Calculated properties

* WTiSTe3 in P-3m1, no. 164: r²SCAN (remark: doubtful: so small a gap may close between the k-points) calculated band-gap energy 0.1 eV
* ordered Sn0.5Si0.5O2 in Cmmm, no. 65: r²SCAN calculated band-gap energy 2.6 eV
* zirconium(IV) telluride, ultrathin sheet, +1.5% in-plane biaxial strain: revPBE calculated band-gap energy 0.0 eV
* BaNCTeCl in P21/m, no. 11: PBE calculated band-gap energy 2.7 eV